## SbSc4Te4 in C2/m, #12, neutral V(Te) defect (4-fold site), 27-atom cell
r2SCAN+rVV10 results
density of states within about 0.4 eV of the Fermi level: 0.503 states/eV per atom

## HfIr2Zn in Fm-3m, #225, (110) face, 6.6 Å film
DFT-HSE06 results
remark: doubtful
density of states within about 0.2 eV of the Fermi level: 0.342 states/eV per atom

## In2O7Si2 in Fd-3m, #227, Nb(Si) defect, 1 in 8
DFT-r2SCAN results
substitution energy: 1.69 eV

## Rh8W, (110) film, about 11 Å thick ({100} on the underlying cubic axes), with Pd for the outermost Rh
DFT-r2SCAN results
density of states within about 0.2 eV of the Fermi level: 0.850 states/eV per atom

## Al2CaO4 in P21/m, #11, Rh(Ca) defect, 1 in 4
AM05 results
remark: doubtful: it includes the strain energy of another functional's geometry
substitution energy: 8.21 eV

## BNU in Cmcm, #63, (100) face, 3.5 Å film
DFT-HSE06 results
remark: doubtful: it includes the strain energy of another functional's geometry
surface energy: 2.53 J/m2

## As3Sc4Se in Pm-3m, #221
DFT-r2SCAN results
Poisson's ratio (Hill average): 0.224
longitudinal speed of sound in a polycrystal: 5.992 km/s
transverse speed of sound in a polycrystal: 3.576 km/s
elastic Debye temperature: 431.2 K

## In5NP4 in R3m, #160
HISS results
calculated smallest direct gap: 0.205 eV

## Y2CSe in P63/mmc, neutral Y vacancy, 32-atom cell
vdW-DF-cx results
calculated gap between filled and empty levels: 0.000 eV

## AlInTe3 in P21/c, #14, (001) face, 11.1 Å film
DFT-PBEsol results
electron affinity: 4.29 eV

## CaFe2Ni3 in P6/mmm, #191, neutral V(Fe) defect, 36-atom cell, from the pure elements
BEEF-vdW results
remark: doubtful: it includes the strain energy of another functional's geometry
formation energy: 0.57 eV

## BiClO2Sr in P21/m, #11, (010) face, 6.3 Å film
TM results
electron affinity: 1.85 eV

## ZnPb2SnSe2S2 in P21/m
PET-OMat-S (machine-learned potential) results
formation energy: -0.50 eV/atom

## AlNiRh2 in Fm-3m, #225, Cu(Ni) defect, 1 in 8
DFT-PBEsol results
substitution energy: -0.24 eV

## C5CrHfTi3 in R3m, #160, neutral V(Hf) defect, 40-atom cell
DFT-PBEsol results
density of states within about 0.4 eV of the Fermi level: 0.416 states/eV per atom
spin polarisation near the Fermi level: 12.41 %
net spin moment of the cell: 3.246 μB
largest spin moment on one atom: 0.888 μB

## Al5As3PSb in Cm, #8
WC results
formation energy: -0.42 eV/atom